Calculated properties

1. 0.25 ML O(hcp)/Ru(0001)-(2×2), Cl atom (bonded to P; one of 3 alike) of intact adsorbed PCl3, coverage 0.99 per nm²: PBEsol ΔSCF on r2SCAN+rVV10 geometries (remark: its lab check passed, but had no case like this; at best metastable, as a reacted form is lower) Cl 2p3/2 core-level binding energy relative to EF (calibrated against one experimental peak) 199.01 eV
2. reaction N2H4* → 2 NH2* on Rh(211) precovered with 1.7 (MeCp) per nm², 1.78 nm² cell: harmonic transition-state theory on optB88-vdW//rev-vdW-DF2 (remark: the same calculation in rev-vdW-DF2 missed its lab check on clean surfaces' barriers; the layer has a lower arrangement that the search missed; any barrier to entering the layer is left out) common logarithm of the reaction probability per surface collision from the gas phase at 300 °C, layer blocking not included 0.0
3. β-gallium oxide (C2/m), Be on the Ga site adjacent to interstitial Li, charge +1, spin 1/2, on the Ga site with 4 O at a mean 1.84 Å, about Cs symmetry, nucleus: O with 1 Be at 1.56 Å and 2 Ga at 1.83 to 1.94 Å, 2.93 Å from the atom with the most spin, mean of 2 alike: r2SCAN on HSE06 geometries ¹⁷O CQ 4.75 MHz, ∫(ρ↑ − ρ↓) dV over the atom's Voronoi cell 0.043 electrons
4. silicon-I, substitutional Se dopant adjacent to interstitial O, charge +1, spin 1/2, about Cs symmetry, nucleus: Si with 4 Si at 2.35 to 2.36 Å, 5.83 Å from the atom with the most spin, mean of 2 alike: DD-PBE0 on HSE06 geometries (remark: probably depends on the cell's size) ∫(ρ↑ − ρ↓) dV over the atom's Voronoi cell 0.008 electrons
5. diamond(100)-(2×1), with one H on each dimer atom, after adsorbing 7.9 O per nm², reaction O(g) → O(surface), 1.01 nm² cell: rev-vdW-DF2//r2SCAN+rVV10 (remark: r2SCAN+rVV10 missed its lab check on metals) average ΔE of reaction over the coverage range from zero to the present coverage -4.93 eV
6. substitutional Mn impurity at a lattice site 5.4 Å beneath the (100) surface of Cu: rev-vdW-DF2 h_Mn above the clean-surface top atomic plane -5.34 Å, Δr(Mn) relative to the lattice site 0.02 Å, d_min(Mn–Cu) 2.56 Å, net charge on manganese (Bader partitioning) 0.53 e, shift in the total slab moment 3.8 μB, maximum displacement of the host atoms 0.07 Å
7. amorphous Ga-Zn oxide (Ga:Zn = 1:5), Ga atom (neighbours O at 1.81, 1.84 and 1.85 Å; H at 1.61 Å; nearest metal Zn at 2.95 Å; 1.61 Å from the defect) at an O vacancy holding one H (charge +1; as H on metal; the missing O was bonded to 1 Ga and 3 Zn; nearest metals Zn at 1.9 Å, Ga at 2.0 Å, Zn at 2.0 Å, Zn at 2.4 Å and Zn at 3.1 Å): r2SCAN (remark: not checked against measurements; a learned potential made the glass; without the cell's charged background, about 0.2 eV higher per unit of positive charge; with the core hole its sign may differ) Ga 1s BE shift (initial state only) vs. mean Ga BE of the defect-free film -0.36 eV, Ga 1s binding energy shift without final-state effects, relative to the same atom in the absence of the defect -0.45 eV
8. Ba,Ta-codoped polar orthorhombic HfO2 (Pca2₁) with 3.12% Ba and 6.25% Ta on the cation sites, stress-free, one quasi-random Hf29Ta2BaO64 cell, single domain, axis 1 the long one and 3 along the polarization as counted from fluorite: r2SCAN+rVV10 (remark: not checked against measurements) e33 -1.49 C m⁻², e31 -1.84 C m⁻², e32 -1.51 C m⁻², e15 -0.22 C m⁻², e24 0.72 C m⁻²